Simulation summary

At the HSEsol level, FeSi-type OsSi (P213) shows a median energy of optical transitions of 4.296 eV.
At the DFT-r2SCAN level, V$_{2}$AuCuAg$_{4}$Te$_{8}$ (I-4m2) shows a median energy of optical transitions of 2.987 eV and an excess enthalpy over a mechanical mixture of P-42m Ag$_{2}$CuVTe$_{4}$ and P-42m Ag$_{2}$AuVTe$_{4}$ of 1.325 meV/atom.
According to B1WC, CdAl4Sb3AsSe (Pm) has a median energy of optical transitions of 4.555 eV.
At the mTASK level, Ag3AsS4 (Pmn21) shows a median energy of optical transitions of 5.794 eV.
According to DFT-PBEsol, PtMgO$_{3}$ (R3c) has a median energy of optical transitions of 3.596 eV.
At the rSCAN level, ZrMo$_{2}$O$_{8}$ (zirconium molybdate) (C2/m) shows a median energy of optical transitions of 6.732 eV.
According to DFT-HSE06, ZnCdSn2O6 (R32) has a median energy of optical transitions of 10.43 eV.
At the DFT-PBEsol level, RhPS (P2$_{1}$3) shows a median energy of optical transitions of 3.373 eV.
According to DFT-r2SCAN, kesterite-type ZnCu$_{2}$GeTe$_{4}$ has a median energy of optical transitions of 2.208 eV.
At the rMGGAC level, B$_{4}$C$_{2}$SeS (I-4) shows a median energy of optical transitions of 7.933 eV.
At the DD-RSH-CAM level, RbCsI$_{2}$Cl$_{12}$ (R-3m) shows a median energy of optical transitions of 6.595 eV.
At the evGW0@PBEsol level, Bi$_{3}$SbO$_{2}$S$_{4}$ (Cm) shows a median energy of optical transitions of 4.317 eV.